Simulation summary

Task: estimate the PET-OMat-S (machine-learned potential) result for a neutral Ga vacancy (V(Ga)) (5-fold site) in Sr2Au4Ga3Al (P-4m2) (30-atom cell, from the pure elements).
Answer: formation energy 0.85 eV

Task: estimate the MACE-MPA-0 (machine-learned potential) result for neutral Y on the Ag site (Y(Ag)) in CaY2Ag6 (P6/mmm) (27-atom cell, from the pure elements).
Answer: formation energy 0.87 eV

Task: estimate the r2SCAN+SOC result for a neutral Hf vacancy in SrHfZr2N4 (R3m) (32-atom cell, from the pure elements) (remark: doubtful: it includes the strain energy of another functional's geometry).
Answer: formation energy 4.81 eV

Task: estimate the r²SCAN result for a neutral I vacancy (V(I)) (next to 1 Bi, 8 I, 4 O and 4 Y) in YBiO2I2 (P4mm) (24-atom cell, from the pure elements) (remark: doubtful: it includes the strain energy of another functional's geometry).
Answer: formation energy 3.62 eV